Calculated properties

formula & functional & ΔHf [eV/atom] \\
\hline
skutterudite PrFe₄As₁₂ & r²SCAN & -0.31 \\